[PBEsol+DMFT] TlNiGaF6 in P312: largest lasting moment of a d shell in the paramagnet = 1.932 μB, largest instantaneous moment of a d shell = 1.949 μB
[PBEsol] Ta2TiZrGe2 in Cmcm: volume = 17.5 Å³ per atom